| compound | symmetry | system | functional | density of states N(E) averaged over approximately EF ± 0.2 eV [states/eV per atom] | degree of spin polarisation around EF [%] | highest spin moment of any atom [μB] |
|---|---|---|---|---|---|---|
| Co₅Pt₆Ni(001) surface | Immm | film thickness 5.6 Å | DFT-PBEsol | 1.640 | -63.21 | 2.083 |